First-principles data

We ran r2SCAN+U on cobalt pyroborate (10-2) (P-1, #2) (O termination above O and Co2B2O) and found that its occupied surface-state level above the bulk VBM is 0.29 eV and its tensile surface stress τ averaged over in-plane directions is 1.1 N/m.

When Zn on Mg's site in rock-salt MgS (Fm-3m) (in the growth that favours it most) is calculated with r2SCAN with HSE06 band edges, the formation energy (EF = Eg/2) is 0.75 eV.

We ran DFT-r2SCAN on the (100) surface of TbRuB2 (Pnma) (ending in Tb over 2 B) and found that its vacuum work function is 2.72 eV.

When the point defect H_{i} in diamond (carbon) is calculated with DFT-HSE06, the zero-phonon line for electron capture in charge state +1 is 3.66 eV, the dFC (electron capture, initial charge state +1) is 2.09 eV, the average vibrational quantum for electron capture by a centre of charge +1 is 103 meV, the lower bound on the electron–phonon coupling strength (Huang–Rhys S) for electron capture at defect charge +1 is 20.2, the classical energy barrier to non-radiative electron capture by the defect in charge state +1 is 0.29 eV and the peak photon energy emitted if electron capture by the +1 charge state is radiative is 1.57 eV.

When a self-trapped electron in Sr2Zr3O8 (C2/m) is calculated with DFT-r2SCAN, the trapping energy is 0.35 eV, the trap level below the conduction band edge is 1.28 eV, the distortion energy E_dist is 0.93 eV and the hopping barrier is 0.07 eV.

We ran r2SCAN with HSE06 band edges on the point defect Sb_{Sn} in Ta2RuPtSn2 (I-42d, #122) (in the growth regime where the defect forms most readily) (remark: further charges may be stable) and found that its formation energy (EF = Eg/2) is 0.10 eV.

When the point defect La_{Sr} in Sr2ZnN2 (I4/mmm, #139) (in the growth regime where the defect forms most readily) is calculated with r2SCAN with HSE06 band edges (remark: further charges may be stable), the formation energy (EF = Eg/2) is -0.23 eV.

When the point defect O_{i} in thortveitite-type lutetium disilicate (in the growth regime where the defect forms most readily) is calculated with r2SCAN with HSE06 band edges (remark: further charges may be stable), the energy of formation for net charge +2 with the electron chemical potential at the VBM is 1.23 eV, the energy of formation for net charge +1 with the electron chemical potential at the VBM is 1.57 eV, the energy of formation for net charge 0 with the electron chemical potential at the VBM is 2.76 eV, the energy of formation for net charge -1 with the electron chemical potential at the VBM is 5.41 eV and the energy of formation for net charge -2 with the electron chemical potential at the VBM is 7.97 eV.